Computed values

Calculations on Ru substituting for Pt (site 1 of 3) in Pt3Al [P4/mbm] (1 in 24) with HSE12s yield a mean density of states in a window of roughly ±0.4 eV centred on E_F of 0.414 states/eV per atom.
With r²SCAN+D3(BJ), we obtain for Te at the Se position (site 4 of 5) in Mo3VS3Se5 [P3m1] (1 out of 15) a mean density of states in a window of roughly ±0.4 eV centred on E_F of 0.207 states/eV per atom, a spin polarisation of the electronic states near the Fermi level of -11.49 %, a cell spin magnetic moment of 3.063 μB and a maximum local spin moment of 1.056 μB.
Calculations on a neutral Zr-on-In antisite in ZrIn2Ga [I4/mmm] (36-atom cell) with r²SCAN+D3(BJ)-ATM yield a mean density of states in a window of roughly ±0.4 eV centred on E_F of 0.340 states/eV per atom.
With DFT (r2SCAN), we obtain for B at the N position (site 1 of 5) in ordered Hf0.75Ti0.25N [C2/m] (1 out of 24) a mean density of states in a window of roughly ±0.4 eV centred on E_F of 0.336 states/eV per atom.
With DFT (PBEsol), we obtain for Ba2TiRuO6 (barium titanium ruthenium oxide) [Cmmm] (remark: doubtful: it relaxed to a cell whose proportions differ from the given one's by over 8%) a mean density of states in a window of roughly ±0.4 eV centred on E_F of 0.357 states/eV per atom and a maximum local spin moment of 0.000 μB.
Calculations on P at the Se position (site 1 of 8) in Ta2WMoSe8 (tantalum tungsten molybdenum selenide) [P3m1] (1 out of 24) with r²SCAN+D3(BJ) yield a mean density of states in a window of roughly ±0.4 eV centred on E_F of 0.337 states/eV per atom.
Calculations on a neutral Pd vacancy (site 3 of 3) in Ca2Pd4Ge3Si [P-4m2] (30-atom cell) with HISS yield a mean density of states in a window of roughly ±0.4 eV centred on E_F of 0.347 states/eV per atom.
With DFT (r2SCAN), we obtain for Cl substituting for B in NiB [C2/c] (1 in 16) a mean density of states in a window of roughly ±0.4 eV centred on E_F of 0.391 states/eV per atom.
With r²SCAN+SOC, we obtain for a neutral H interstitial defect in Ca2PdIn intermetallic [P4/mmm] (32 atoms per supercell) a mean density of states in a window of roughly ±0.4 eV centred on E_F of 0.481 states/eV per atom.
Calculations on neutral antisite Al on the La sublattice in MgLaCoAl2 intermetallic [P4/mmm] (30 atoms per supercell) with DFT-LDA yield a mean density of states in a window of roughly ±0.4 eV centred on E_F of 0.526 states/eV per atom.
Calculations on Ni at the Pt position (11-fold site) in beta-diplatinum silicide (5.56% Ni doping) with hybrid DFT (HSE06) yield a mean density of states in a window of roughly ±0.4 eV centred on E_F of 0.143 states/eV per atom.
Calculations on a neutral Sb vacancy in Sr3Ca2Sb3 (strontium calcium antimonide) [P63/mcm] (32 atoms per supercell) with r²SCAN-L yield a mean density of states in a window of roughly ±0.4 eV centred on E_F of 0.387 states/eV per atom.
With AM05, we obtain for V2Pd9Bi [P4/mmm] a mean density of states in a window of roughly ±0.4 eV centred on E_F of 0.938 states/eV per atom, a spin polarisation of the electronic states near the Fermi level of 58.58 % and a maximum local spin moment of 1.337 μB.
Calculations on Ga at the W position (site 2 of 3) in TaW3Se6Te2 [Pmm2] (1 out of 6) with hybrid DFT (HSE06) yield a mean density of states in a window of roughly ±0.4 eV centred on E_F of 0.334 states/eV per atom.
Calculations on VNb2TaC4 (vanadium niobium tantalum carbide) [P4/mmm] with OFR2 (remark: doubtful: the cells may differ in a second way, such as a distortion that only some of them made, so their differences needn't come from the stated change) yield a mean density of states in a window of roughly ±0.4 eV centred on E_F of 0.468 states/eV per atom.
Calculations on ZrTaC2 (zirconium tantalum carbide) [R-3m] with hybrid DFT (HSE06) yield a mean density of states in a window of roughly ±0.4 eV centred on E_F of 0.205 states/eV per atom.